Within rev-vdW-DF2, the band of the symmetric Ir-O stretch of O bonded to three Ir (one mode per cell) at the reacting site after the step OH* → O* + H* (earlier: OH is adsorbed alone) on clean Ir(111) (1.0 nm² supercell) (remark: the product may have lower forms) is found to have a bond length averaged over the stretching bonds of 2.057 Å.